{"formula": "bare Mo(110)", "case": "MoCl5 adsorbed on a full inhibitor layer of bis(dimethylamino)dimethylsilane (bound by SiMe2(NMe2)2 → SiC6H17N2* + ½ H2; 2.0 per nm²), less one molecule per cell,, 1.54 nm² cell, gas at 10 Pa", "xc": "transition-state theory on r2SCAN+rVV10", "remark": "not checked against measurements; the inhibitors move aside, over an unknown barrier; with estimated vibrations", "log10 of the equilibrium fractional coverage by the intact molecule, ignoring reactions (400 °C)": 0.0}
{"formula": "a-SiO2 with a surface OH coverage of 4.1 per nm²", "case": "reaction [C5H13O2Si]* + Ru(tmm)(CO)3 → [C5H13O2Si]Ru(tmm)(CO)2* + CO (Ru(tmm)(CO)3 = tricarbonyl(trimethylenemethane)ruthenium) at a full inhibitor layer of trimethoxy(propyl)silane (bound by Si(nPr)(OMe)3 + H* → SiC5H13O2* + CH4O; 2.8 per nm²), 1.45 nm² periodic slab, gas held at 10 Pa", "xc": "transition-state theory on ωB97M-V//r2SCAN+rVV10", "remark": "not checked against measurements; an unconfirmed saddle; one patch of a glass that a learned potential made; the slab has a lower form; with estimated vibrations", "Arrhenius activation energy of the reaction from the adsorbed state (250 °C) [eV]": 1.50, "log10 of the rate constant of the reaction from the adsorbed state in s⁻¹ (250 °C)": -2.5, "log10 of the reverse rate constant in s⁻¹ (250 °C)": 8.3, "log10 of the reaction probability per collision (250 °C)": -16.3}